{"formula": "Zr3AlS", "sg": "Cmcm", "xc": "r²SCAN", "formation energy from the elements [eV/atom]": -1.0}
{"formula": "Ag₂CoGeSe₄", "sg": "Pmn2₁", "xc": "optB88-vdW", "remark": "not the ground state; doubtful: it includes the strain energy of another functional's geometry", "formation energy from the elements [eV/atom]": -0.1}
{"formula": "Ba3SSe2", "sg": "P-3m1", "xc": "LDA", "formation energy from the elements [eV/atom]": -2.1}
{"formula": "Hg2Tl4SeO", "sg": "P2/m", "xc": "PBEsol+D3", "remark": "doubtful: it includes the strain energy of another functional's geometry", "formation energy from the elements [eV/atom]": -0.2}
{"formula": "In4GaP4As", "sg": "I-4m2", "xc": "r²SCAN", "formation energy from the elements [eV/atom]": -0.4}
{"formula": "In₃Pd₄SbSn₂", "sg": "P3m1", "xc": "r²SCAN", "formation energy from the elements [eV/atom]": -0.4}
{"formula": "PdPt₃Sn₂Y₂", "sg": "P3m1", "xc": "GGA-PBEsol", "formation energy from the elements [eV/atom]": -1.0}
{"formula": "HfNb5VN7", "sg": "I4mm", "xc": "MACE-MPA-0 (machine-learned potential)", "formation energy from the elements [eV/atom]": -1.1}